DFT results

With DFT (PBEsol), we obtain for Fe2NbNi [P4/mmm] (under 2.5 GPa) (remark: without LO-TO splitting) a highest zone-center phonon of 285 cm⁻¹. With MACE-MPA-0+D3(BJ) (machine-learned potential), we obtain for BrCsO6Pd [P312] (remark: without LO-TO splitting) a highest zone-center phonon of 574 cm⁻¹. With DFT (PBEsol), we obtain for CrPt2 [Immm] (remark: not the ground state; doubtful; without LO-TO splitting) a highest zone-center phonon of 207 cm⁻¹. With r2SCAN meta-GGA, we obtain for AsAuKNa [Ama2] (remark: without LO-TO splitting) a highest zone-center phonon of 220 cm⁻¹. Calculations on Nb2W [I4/mmm] with MACE-MPA-0 (machine-learned potential) (remark: without LO-TO splitting) yield a highest zone-center phonon of 226 cm⁻¹. With r2SCAN meta-GGA, we obtain for Bi4KRb3Sr4 [I4mm] ((001) plane strained biaxially by +2.4%) (remark: without LO-TO splitting) a highest zone-center phonon of 141 cm⁻¹. With r2SCAN meta-GGA, we obtain for BaGeLi2S2Se2 [Fmm2] (remark: without LO-TO splitting) a highest zone-center phonon of 387 cm⁻¹. With MACE-MPA-0+D3(BJ) (machine-learned potential), we obtain for Ba3O9Y4 [R-3] (remark: without LO-TO splitting) a highest zone-center phonon of 670 cm⁻¹. With r2SCAN meta-GGA, we obtain for MgPd2Pt [P4/mmm] (remark: without LO-TO splitting) a highest zone-center phonon of 258 cm⁻¹. Calculations on TiNb5In2 [I4/mmm] with HSE06 hybrid DFT (remark: without LO-TO splitting) yield a highest zone-center phonon of 255 cm⁻¹. Calculations on Ta3Tl [P4/mmm] with DFT (PBEsol) (remark: without LO-TO splitting) yield a highest zone-center phonon of 183 cm⁻¹. With DFT (PBEsol), we obtain for Ga3PAsSb [Cm] (on the lattice of In3PAsSb) (remark: without LO-TO splitting) a highest zone-center phonon of 264 cm⁻¹. With r2SCAN meta-GGA, we obtain for Al2AsP [Pmc21] (+1% strain applied along the [100] axis) (remark: without LO-TO splitting) a highest zone-center phonon of 425 cm⁻¹. With PET-OMat-S (machine-learned potential), we obtain for AlHfTi6 [P-6m2] ((0001) plane strained biaxially by +0.5%) (remark: without LO-TO splitting) a highest zone-center phonon of 246 cm⁻¹. Calculations on MoW3 [Cmmm] (with the lattice vectors of W3Cr) with r2SCAN meta-GGA (remark: without LO-TO splitting) yield a highest zone-center phonon of 284 cm⁻¹. With HISS, we obtain for MgRhY2 [P4/mmm] (remark: without LO-TO splitting) a highest zone-center phonon of 226 cm⁻¹.